Simulation summary

monoclinic MnC6N6H8O2 [C2/m], neutral H-site vacancy (site 3 of 3), 46-atom host supercell by optB88-vdW → calculated largest energy gap near the Fermi level 1.067 eV, calculated E_LUMO − E_HOMO 1.067 eV
cubic Sr2AgBi [Fm-3m] by HSE06 (remark: doubtful) → calculated largest energy gap near the Fermi level 0.295 eV, calculated E_LUMO − E_HOMO 0.295 eV
rhombohedral stannic sulfide (SnS2) [R-3m], substitutional Ta impurity at the Sn site (site 2 of 2), 1/12 substitution by rVV10 (remark: doubtful: the moment doesn't fit the electron count, so bands are partly filled on this k-mesh) → calculated largest energy gap near the Fermi level 0.305 eV, calculated E_LUMO − E_HOMO 0.000 eV [measured: undoped SnS2 (hexagonal, P-3m1): band gap 2.3 eV]
M-gadolinium orthotantalate by DSH → calculated largest energy gap near the Fermi level 6.568 eV, calculated E_LUMO − E_HOMO 6.568 eV, largest single-site spin moment (m_max) 6.984 μ_B